Within r²SCAN, Y_{Al}-H_{i} in wurtzite aluminium nitride in P63mc (net charge -1 e) (remark: such values missed their lab check) is found to have a N 1s BE(defective) − BE(pristine), initial state only, 2-atom mean for the lower-valued of 2 kinds of site at 2.1 Å from the defect centre of -1.23 eV, a N 1s BE shift vs. defect-free bulk in the initial-state approximation (single atom 2.1 Å from the defect centre, higher-valued of 2 environments at this distance) of -0.86 eV, an initial-state N 1s core-level binding-energy shift relative to the perfect crystal (single atom 2.9 Å from the defect center, lower value of the 2 inequivalent sites at that distance) of -0.92 eV, a mean N 1s BE shift vs. defect-free bulk in the initial-state approximation (2 atoms 2.9 Å from the defect centre, higher-valued of 2 groups at this distance) of -0.62 eV, a N 1s XPS binding energy shift from the pristine host (initial-state approximation, one atom 3.2 Å away from the defect center) of -1.09 eV and a N 1s XPS binding energy shift from the pristine host (initial-state approximation, one atom 3.4 Å away from the defect center) of 0.04 eV.